wurtzite AlN co-doped with Ga (16.7% of cation sites) and Lu (16.7% of cation sites), zero pressure, one Al32Ga8Lu8N48 SQS
functional: HSE06 hybrid DFT
open-circuit longitudinal sound velocity along the c axis: 7.82 km/s

hexagonal lanthanum sesquioxide [P-3m1, #164], vacancy-H pair (V_O–H_i), most favourable atomic arrangement for each defect charge
functional: HSE06 hybrid DFT
remark: the spin is unsure; the supercell may bias an open shell's anisotropy; not checked against measurements
min eig(Pij), elastic dipole tensor, q = -2, EF − E_VBM = 0 (positive for expansion): 2.8 eV
intermediate principal double-force moment of the defect (elastic dipole, positive = expansive), charge -2, Fermi level at the top of the valence band: 7.6 eV
largest eigenvalue of the defect force-dipole tensor at charge -2, with the Fermi level at the valence band edge (positive when the defect expands the lattice): 7.6 eV

gaseous YMe3⁺, doublet, cation of: trimethylyttrium
functional: ωB97X-D3(BJ)
center-to-ligand d_min(Y–C): 2.252 Å
longest center-to-ligand Y–C distance: 2.654 Å
smallest C–Y–C bond angle: 99 degrees
largest ∠C–Y–C: 103 degrees

gas-phase reaction Rh(OAc)3 + H2 → RhH(OAc)2 + AcOH
functional: transition-state theory on PBE0-D3(BJ)
remark: not checked against measurements; oxidative addition wasn't searched
log10 of the pseudo-first-order rate coefficient (s⁻¹) at 200 °C under 100 Pa of the co-reactant: -3.0
log10 of the pseudo-first-order rate coefficient (s⁻¹) at 300 °C under 100 Pa of the co-reactant: -1.7
log10 of the pseudo-first-order rate coefficient (s⁻¹) at 400 °C under 100 Pa of the co-reactant: -0.7

otherwise hydrogen-terminated Si(001) 2x1 surface, reaction Si2H6(g) → SiH3* + SiH3* (dissociative adsorption; SiH3 goes to the As atom and SiH3 to the Si atom) at the two atoms of one dimer (bare Si and bare As), 2.36 nm² surface cell
functional: r2SCAN+rVV10
ZPE shift of the forward reaction barrier, from the adsorbed state: -0.06 eV
zero-point energy correction to the transition-state energy relative to the separated reactants: -0.03 eV
ZPE correction to the adsorption energy of the unreacted adsorbed state: 0.03 eV
ZPE(product) − ZPE(separated reactants): 0.04 eV

WF6 adsorbed on non-crystalline SiO2 after drying, with strained, exposed Si atoms and 1.4 free OH per square nanometre, adsorbed without dissociation, 0.69/nm²
functional: HSE06-D3//r2SCAN+rVV10
remark: the same calculation in r2SCAN+rVV10 missed its lab check; one small patch, and a learned potential made the glass; the surface is metastable, as it has a lower form; at best metastable, as a reacted form is lower in r2SCAN+rVV10
electronic adsorption energy ΔE_ads, exothermic negative: -0.57 eV

vacant O site in amorphous Ga–Zn oxide (Ga:Zn = 1:5), mean over O[2Ga+1Zn] environments
functional: r2SCAN meta-GGA
remark: a learned potential made the glass; not checked against measurements
relative energy with respect to the average oxygen site, charge +2: 0.51 eV

the gas-phase reaction BMe2Br → BMe2 + Br
functional: a collision-limit estimate on ωB97M-V//PBE0-D3(BJ)
remark: not checked against measurements
log10 of the upper-bound first-order rate constant (s⁻¹) in the high-pressure limit at 200 °C: -31.7
log10 of the upper-bound first-order rate constant (s⁻¹) in the high-pressure limit at 300 °C: -23.2
log10 of the upper-bound first-order rate constant (s⁻¹) in the high-pressure limit at 400 °C: -17.3

amorphous InGaZnO4 slab with an areal density of 6.9 OH per nm², etch step *Ga + *OH + HF(g) + H2O(g) → *Ga-F + H2O(g) + H2O(g) (HF turning OH into H2O, with H2O as the proton's relay, with its F going to Ga), 1.16 nm² surface cell
functional: rev-vdW-DF2//r2SCAN+rVV10
remark: not checked against measurements; one patch of a glass that a learned potential made; the surface is metastable, as it has a lower form
total co-adsorption energy of the two molecules in the initial state, negative for binding: -1.65 eV
ΔE_rxn (separated reactants → separated products): -0.36 eV
energy of the separated products relative to the separated reactants, at the most favourable site found: -0.35 eV
reaction energy from the separated reactants to the adsorbed products, before desorption: -1.59 eV
energy required to desorb both product molecules into the gas phase: 1.23 eV

wurtzite ZnO with Mg on 16.7% of the cation sites, (0001) film at +3% biaxial strain, one quasi-random Zn40Mg8O48 cell, uniform polarization reversal through the layered hexagonal structure
functional: DFT (PBEsol)
remark: the same calculation in r2SCAN+rVV10 missed its lab check; real films switch at far lower fields
forward-switching intrinsic Ec, from the steepest gradient of the energy–polarization path: 12.8 MV/cm
intrinsic coercive field for backward switching, from the steepest slope of the energy path: 12.8 MV/cm

wurtzite-type AlN with scandium substituted on 33.3% of the cation sites, (0001) layer biaxially strained by +3%, one Al32Sc16N48 quasirandom cell, no configurational averaging
functional: r2SCAN+rVV10
cell volume normalised by the number of cation sites: 23.32 Å^3
lattice constant ratio (c/a): 1.420
mean dimensionless internal parameter, u: 0.4168
(σxx + σyy)/2 with z along the plane normal, tensile positive: 7.2 GPa

MoHO2F* on Mo(110)
functional: r2SCAN+rVV10//rev-vdW-DF2
remark: the same calculation in rev-vdW-DF2 missed its lab check
formation energy relative to Mo(s), HF(g), H2O(g) and H2(g): -4.26 eV

pair of neutral Ag atoms in vacuum, spin-polarized (unrestricted), lowest state found
functional: scalar-relativistic r2SCAN
number of excess majority-spin electrons at a distance of 0.35 Å: 4
number of excess majority-spin electrons at a distance of 0.4 Å: 6
number of excess majority-spin electrons at a distance of 0.45 Å: 6
number of excess majority-spin electrons at a distance of 0.5 Å: 6
number of excess majority-spin electrons at a distance of 0.6 Å: 0.00
number of excess majority-spin electrons at a distance of 0.7 Å: 0.00

GeBr⁻ → Br⁻ + Ge (gas phase)
functional: ωB97M-V//ωB97X-D3(BJ)
remark: not checked against measurements; an atom's spin-orbit lowering may be too small
0 K dissociation energy: 1.51 eV

gas-phase dissociation Ru(cod)(CO) → Ru(cod) + CO, cod: 1,5-cyclooctadiene
functional: r2SCAN-D4//ωB97X-D3(BJ)
remark: not checked against measurements
BDE(0 K): 2.05 eV

interstitial N2 in amorphous In-Zn-O (In:Zn = 1:2), average over void-adjacent sites, EF = EC, referenced to gas-phase N2
functional: HSE06 hybrid DFT
remark: a learned potential made the glass; not checked against measurements; without dispersion
energy required to form the defect in charge state 0: 1.70 eV

calcium-doped ZrO2 in the polar Pca2_1 phase, Ca on 3.12% of cation sites with compensating V_O on 1.56% of O sites, in-plane lattice fixed to the polar phase's (001) plane at +1% biaxial strain, most stable orientation of this phase, one Zr31CaO63 special quasirandom structure
functional: r2SCAN+rVV10
remark: not checked against measurements
energy referenced to the polar Pca21 film: -5.4 meV per formula unit

gas-phase dissociation GeH2Et2 → GeH2Et + C2H5
functional: r2SCAN-D4//ωB97X-D3(BJ)
remark: not checked against measurements
BDE(0 K): 2.90 eV

cyclo-CCCHCHCCHCHCH adsorbed on Rh(111)
functional: optB88-vdW//rev-vdW-DF2
remark: the same calculation in rev-vdW-DF2 missed its lab check
formation energy referenced to gas-phase CH4 and H2: 8.19 eV

breaking of the silicon-silicon bond in Si(SiH3)F2-SiH3 (a molecular model of silicon) by liquid water, associative pathway in pure water, 3 extra explicit H2O
functional: ωB97M-V/SMD//B3LYP-D4
remark: this method missed its lab check; in ωB97M-V/SMD it lies below a neighboring minimum, so is no barrier from that side
Gibbs free energy change at 25 °C from the separated reactants to the third transition state (3 H transfers): 66.3 kJ mol⁻¹

clean TiN(100) surface, reaction [C4H9S]* + Mo(cht)(CO)3 → [C4H9S]Mo(cht)(CO)2* + CO (Mo(cht)(CO)3 = tricarbonyl(cycloheptatriene)molybdenum) at a full inhibitor layer of butanethiol (bound by BuSH → C4H9S* + ½ H2; 5.6 per nm²), 1.78 nm² supercell
functional: optB88-vdW//r2SCAN+rVV10
remark: not checked against measurements; from a constrained structure, not a true saddle; the reference layer relaxed to a lower form
transition-state energy referenced to the reactants at infinite separation: 4.87 eV

Mo adatom on a free-standing 1T-PtSe2 monolayer with a nearest-neighbour Se divacancy across the layer, one vacancy in the top and one in the bottom face
functional: rev-vdW-DF2 on r2SCAN+rVV10 geometries
remark: the same calculation in r2SCAN+rVV10 missed its lab check; a lower state that displaces an atom of the sheet isn't counted
binding energy at the most stable site, relative to the free atom (positive = bound): 4.73 eV
most favorable site energy, adatom on the perfect sheet as reference: -2.84 eV

gas-phase abstraction Ru(C2H5)Cp(CO)2 + NH2 → Ru(CH3CH)Cp(CO)2 + NH3
functional: ωB97X-D3(BJ)
first reactant's reacting C–H bond length: 1.10 Å
MBO(C–H) for the reacting bond in the first reactant: 0.95
Hirshfeld atomic charge on ruthenium in reactant 1: 0.33 e
reaction-centre C charge in the first reactant by Hirshfeld partitioning: -0.20 e

bare NiSi(010), in the setting Pnma, whose b is the shortest axis, O atom (bonded to Ru, and to Si of the surface; one of 3 alike) of intact adsorbed RuO4, coverage 0.89 per nm²
functional: r2SCAN on r2SCAN+rVV10 geometries
remark: the thin slab distorts; the surface is metastable, as it has a lower form; partly dissociated, with a bond stretched by over 18%; at best metastable, as a reacted form is lower
ground-state Bader charge of O: -1.28 e
q_Bader(O) with the core hole (hole charge included): -0.83 e
change in adsorbate Bader electron population from the ground state to the core-hole state (overestimates electron transfer): 0.66
initial-state O 1s CLS range over like atoms (max − min): 0.54 eV